DFT results

* CoZr4 (Ibam), (010) surface, 12.6 Å film: hybrid DFT (HSE06) calculated band gap 0.00 eV
* Br4Cs5H (I4/mmm), (110) surface, 10.7 Å film: DFT (PBEsol) E_vac − E_VBM 3.69 eV
* Mg2Pt9Zr (P4/mmm), Zn_Pt (site 1 of 4), 1 in 18: MACE-MPA-0 (machine-learned potential) energy of substitution 0.42 eV
* Al10Co4TaTi (C2/m): DFT (PBEsol) near-Fermi-level density of states (DOS, window half-width ≈ 0.4 eV) 0.628 states/eV per atom, G_H 65.28 GPa, polycrystalline Young's modulus (Hill) 169.3 GPa, highest phonon frequency at q = 0 for the cell used in the calculation 441.1 cm^-1, Poisson's ratio (Hill) 0.297, polycrystalline longitudinal elastic wave velocity v_l 6.397 km s⁻¹
* AlCo2Mn (Fm-3m), Sb_Mn, 1 in 8: DFT (PBEsol) near-Fermi-level density of states (DOS, window half-width ≈ 0.4 eV) 0.581 states/eV per atom, spin polarization P close to the Fermi level 69.31 %, M_tot per cell 30.03 Bohr magnetons, largest atomic spin magnetic moment 2.723 Bohr magnetons
* HgMgSe2 (Pna21), (100) surface, 14.8 Å film: hybrid DFT (HSE06) calculated minimum direct band gap 2.032 eV
* CoNb2Si2 (Immm): DFT (LDA) volume per atom 13.7 Å3/atom
* AsBiK2Mg2 (P4mm), Cu_Mg, 1 in 8: DFT (PBEsol) energy of substitution 1.67 eV
* GaIrV (P-62m), (10-10) surface, 18.6 Å film: DFT (r2SCAN) (remark: doubtful: the cells may be in different spin or electronic states, so their differences needn't come from the stated change) specific surface energy 2.52 J m-2
* Pb4S3Se (Pmmm), neutral Pb_i, 32-atom cell: r²SCAN+rVV10 largest host-atom relaxation distance 1.418 Å
* NpGe3 (P4/mmm), neutral Np vacancy, 32-atom cell: DFT (PBEsol) near-Fermi-level density of states (DOS, window half-width ≈ 0.4 eV) 1.347 states/eV per atom, spin polarization P close to the Fermi level 10.94 %, M_tot per cell 3.934 Bohr magnetons, largest atomic spin magnetic moment 3.065 Bohr magnetons
* MgNiO4Zn2 (Cmmm): OFR2 volume per atom 9.4 Å3/atom
* Mo3N2 (R-3m), (10-11) surface, 4.9 Å film: DFT (r2SCAN) WF 4.49 eV
* Zr4Nb4BiSb3 (Amm2): DFT (r2SCAN) mean interatomic distance between bismuth and its 9 nearest neighbouring atoms 2.966 Å
* ZrPd2Cu (Pmmn), (100) surface, 9.1 Å film: DFT (r2SCAN) near-Fermi-level density of states (DOS, window half-width ≈ 0.2 eV) 0.513 states/eV per atom
* InPt4 (I4/m): r²SCAN+SOC (remark: doubtful: it includes the strain energy of another functional's geometry) ΔH_f -0.26 eV atom⁻¹
* BaAgBiSe3 (P21/m), (010) surface, 6.4 Å film: HISS E_vac − E_VBM 5.23 eV
* C3Cr2Ti2 (C2/m), (110) surface, 11.3 Å film: DFT (PBEsol) near-Fermi-level density of states (DOS, window half-width ≈ 0.2 eV) 0.675 states/eV per atom
* AtBa2FO (C2/m), neutral V_Ba (3-fold site), 30-atom cell: DFT (r2SCAN) M_tot per cell 1.997 Bohr magnetons, largest atomic spin magnetic moment 0.442 Bohr magnetons
* L21 MnPd2Sn, (110) surface, 6.7 Å film: DFT (PBEsol) magnetic moment 1.11 μ_B/atom
* Ir2Rh (I41/amd), (001) surface, 5.7 Å film: TASK near-Fermi-level density of states (DOS, window half-width ≈ 0.2 eV) 1.315 states/eV per atom
* Au5CuSn4 (I4), (110) surface, 5.9 Å film: r²SCAN+SOC WF 4.40 eV
* InSrZn2 (R3m): HSE12s near-Fermi-level density of states (DOS, window half-width ≈ 0.4 eV) 0.406 states/eV per atom
* BiSeBr, neutral Br vacancy in a sheet, 36-atom cell: hybrid DFT (HSE06) (remark: doubtful: differences from other cells or methods may come from unequal k-meshes, smearings or other settings) largest atomic spin magnetic moment 0.100 Bohr magnetons
* F6MoSr (P312), neutral F_i, 24-atom cell: PBE0 calculated widest band gap in the vicinity of the Fermi level 2.192 eV, calculated HOMO-LUMO gap 1.250 eV, M_tot per cell 5 Bohr magnetons, largest atomic spin magnetic moment 1.263 Bohr magnetons
* AlCo2Si2 (P-3m1), Au_Al, 1 in 6: BLYP (remark: doubtful: it includes the strain energy of another functional's geometry) energy of substitution 2.32 eV
* LiSe2TlZn (C2/m): MACE-MPA-0 (machine-learned potential) volume per atom 25.3 Å3/atom
* HfO6PbSr2 (P21/c): SevenNet-0+D3(BJ) (machine-learned potential) (remark: without LO-TO splitting) highest phonon wavenumber at q = 0 (without LO–TO splitting) 693 cm^-1
* NiAgCu5 (R3m), (11-20) surface, 6.5 Å film: r²SCAN+rVV10 WF 4.39 eV
* BiIn (I4/m), neutral In_Bi, 24-atom cell: hybrid DFT (HSE06) near-Fermi-level density of states (DOS, window half-width ≈ 0.4 eV) 0.471 states/eV per atom
* CrIr6V (P-6m2), Fe_Ir (site 2 of 2), 1 in 18: PBEsol+DMFT largest long-lived d-shell local moment in the paramagnetic state 0.430 Bohr magnetons, largest instantaneous d-electron local moment 2.065 Bohr magnetons
* Al2AsBP2 (P3m1), Sn_Al (site 4 of 4), 1 in 16: hybrid DFT (HSE06) calculated widest band gap in the vicinity of the Fermi level 1.186 eV, calculated HOMO-LUMO gap 0.000 eV